Simulation summary

Formula & Symmetry & Case & Functional & Result \\
\hline
zinc-blende Si$_{0.5}$Ge$_{0.5}$ & - & +1.2% biaxial strain in the (110) plane & GFN1-xTB (tight binding) & strain energy E$_s$ 3.056 meV/atom; mean in-plane stress σ$_∥$ (positive = tensile) 1.728 GPa \\
cubic AlN & #216 & +0.8% biaxial strain in the (110) plane & PET-OMAD-S (machine-learned potential) & strain energy E$_s$ 1.724 meV/atom; mean in-plane stress σ$_∥$ (positive = tensile) 3.321 GPa \\
CdHg$_2$Zn$_3$O$_6$ & #8 & +1.5% biaxial strain in the (100) plane & PET-OMat-S (machine-learned potential) & strain energy E$_s$ 2.201 meV/atom; mean in-plane stress σ$_∥$ (positive = tensile) 1.575 GPa \\
GeSi$_2$O$_6$ & #21 & -1.5% biaxial strain in the (001) plane, other dimensions held & DFT (PBE) & strain energy E$_s$ 5.665 meV/atom; mean in-plane stress σ$_∥$ (positive = tensile) -3.745 GPa \\
AlPO$_4$ & #82 & -2% biaxial strain in the (001) plane & DFT (PBEsol) & strain energy E$_s$ 1.279 meV/atom; mean in-plane stress σ$_∥$ (positive = tensile) -0.650 GPa \\
SnPbCd$_2$Zn$_4$Te$_8$ & #6 & -2.4% biaxial strain in the (010) plane & DFT (PBE) & strain energy E$_s$ 5.637 meV/atom; mean in-plane stress σ$_∥$ (positive = tensile) -1.049 GPa \\
Nb$_6$AsP$_5$ & #5 & +3% uniaxial strain along [100] & DFT (PBE) & strain energy E$_s$ 14.78 meV/atom; σ (uniaxial, tension positive) 9.721 GPa \\
ordered Sn$_{0.5}$Ge$_{0.5}$O$_2$ & #31 & -2% biaxial strain in the (010) plane & SevenNet-0+D3(BJ) (machine-learned potential) & strain energy E$_s$ 7.339 meV/atom; mean in-plane stress σ$_∥$ (positive = tensile) -5.324 GPa \\
ordered Hg$_{0.5}$Zn$_{0.5}$S$_{0.5}$Te$_{0.5}$ & #156 & -0.75% biaxial strain in the (0001) plane & DFT (PBEsol) & strain energy E$_s$ 1.130 meV/atom; mean in-plane stress σ$_∥$ (positive = tensile) -0.758 GPa \\
InGaAlP$_3$ & #156 & +1% biaxial strain in the (10-10) plane & PET-OMat-S (machine-learned potential) & strain energy E$_s$ 2.024 meV/atom; mean in-plane stress σ$_∥$ (positive = tensile) 1.418 GPa \\
HgCl & I4/mmm & -2% biaxial strain in the (100) plane & DFT-LDA & strain energy E$_s$ 2.269 meV/atom; mean in-plane stress σ$_∥$ (positive = tensile) -0.729 GPa \\
alpha-BeI$_2$ & #72 & +0.8% uniaxial strain along [001] & PBE+D3(BJ) & strain energy E$_s$ 0.181 meV/atom; σ (uniaxial, tension positive) 0.236 GPa \\
ordered LiTa$_{0.5}$Nb$_{0.5}$O$_3$ & #5 & -1% biaxial strain in the (100) plane & SevenNet-0 (machine-learned potential) & strain energy E$_s$ 0.939 meV/atom; mean in-plane stress σ$_∥$ (positive = tensile) -1.226 GPa \\
alpha-Ti & P63/mmc & +1.6% biaxial strain in the (0001) plane & MEAM (force field) & strain energy E$_s$ 5.055 meV/atom; mean in-plane stress σ$_∥$ (positive = tensile) 2.781 GPa \\
HfZr$_2$S$_3$Se$_3$ & #156 & -4.5% uniaxial strain along [11-20], other dimensions held & PET-MAD-S 1.6+D3(BJ) (machine-learned potential) & strain energy E$_s$ 20.61 meV/atom; σ (uniaxial, tension positive) -6.323 GPa \\
WMoSe4 & P-3m1 & +1.5% biaxial strain in the (0001) plane & PET-OMAD-S+D3(BJ) (machine-learned potential) & strain energy E$_s$ 6.352 meV/atom; mean in-plane stress σ$_∥$ (positive = tensile) 3.529 GPa \\
FeSeS & #31 & +1.2% biaxial strain in the (100) plane & DFT (PBEsol) & strain energy E$_s$ 3.959 meV/atom; mean in-plane stress σ$_∥$ (positive = tensile) 3.756 GPa \\
ordered Hf$_{0.5}$Zr$_{0.5}$SiO$_4$ & #82 & -1% uniaxial strain along [001] & DFT (PBEsol) & strain energy E$_s$ 0.928 meV/atom; σ (uniaxial, tension positive) -2.872 GPa \\
ordered Y$_3$Sc$_{0.5}$Al$_{0.5}$N$_4$ & #12 & +1% biaxial strain in the (001) plane & DFT (PBEsol) & strain energy E$_s$ 2.983 meV/atom; mean in-plane stress σ$_∥$ (positive = tensile) 3.687 GPa \\
ordered HfSn$_{0.5}$Si$_{0.5}$O$_4$ & #119 & -1.2% uniaxial strain along [110] & r2SCAN meta-GGA & strain energy E$_s$ 0.723 meV/atom; σ (uniaxial, tension positive) -1.607 GPa \\
B2 NiAl & #221 & -3% biaxial strain in the (110) plane & EAM (force field) & strain energy E$_s$ 23.54 meV/atom; mean in-plane stress σ$_∥$ (positive = tensile) -11.96 GPa \\
NaBeSb & #194 & -0.8% biaxial strain in the (0001) plane & DFT (PBEsol) & strain energy E$_s$ 1.648 meV/atom; mean in-plane stress σ$_∥$ (positive = tensile) -1.290 GPa \\
SnWO5 & Cc & -2% uniaxial strain along [010] & r2SCAN meta-GGA & strain energy E$_s$ 2.308 meV/atom; σ (uniaxial, tension positive) -2.804 GPa \\
FeNiB$_2$ & #31 & +2.4% biaxial strain in the (001) plane, other dimensions held & DFT (PBE) & strain energy E$_s$ 16.93 meV/atom; mean in-plane stress σ$_∥$ (positive = tensile) 13.53 GPa \\
anatase-type ZrO$_2$ & - & -1% biaxial strain in the (001) plane & DFT (PBEsol) & strain energy E$_s$ 2.381 meV/atom; mean in-plane stress σ$_∥$ (positive = tensile) -2.517 GPa \\
Mn2CoAgSb2 & R3m & -1% uniaxial strain along [11-20] & MACE-MPA-0 (machine-learned potential) & strain energy E$_s$ 0.379 meV/atom; σ (uniaxial, tension positive) -0.618 GPa \\
PtSe$_2$ & - & nanosheet, +2.4% uniaxial strain in its plane, at right angles to a shortest lattice vector & DFT (PBEsol) & strain energy E$_s$ 4.817 meV/atom; uniaxial membrane stress (negative in compression) 1.655 N/m \\
dhcp Al & P63/mmc & +2.25% shear strain between [1-100] and [11-20] & PET-MAD-S 1.6 (machine-learned potential) & strain energy E$_s$ 0.829 meV/atom; shear stress 0.778 GPa \\
ordered W$_{0.5}$Mo$_{0.5}$N & #156 & -3% biaxial strain in the (0001) plane, other dimensions held & PET-OMat-S (machine-learned potential) & strain energy E$_s$ 53.85 meV/atom; mean in-plane stress σ$_∥$ (positive = tensile) -30.21 GPa \\
ordered Sn$_{0.5}$Ge$_{0.25}$Si$_{0.25}$ & #25 & -1% biaxial strain in the (001) plane & PET-OMat-S (machine-learned potential) & strain energy E$_s$ 1.421 meV/atom; mean in-plane stress σ$_∥$ (positive = tensile) -0.783 GPa \\
InB2N3 & Cmc21 & +1.5% biaxial strain in the (100) plane & r2SCAN meta-GGA & strain energy E$_s$ 8.460 meV/atom; mean in-plane stress σ$_∥$ (positive = tensile) 10.46 GPa \\
delta-H$_3$AlO$_3$ & - & +2% biaxial strain in the (001) plane, other dimensions held & DFT (PBE) & strain energy E$_s$ 3.220 meV/atom; mean in-plane stress σ$_∥$ (positive = tensile) 4.276 GPa \\